[BEEF-vdW] Sr8Te3SeH8 (C2/m, monoclinic) (remark: doubtful: it includes the strain energy of another functional's geometry): energy of mixing from Sr2TeH2 and Sr2SeH2 in the I4/mmm structure = 5.320 meV/atom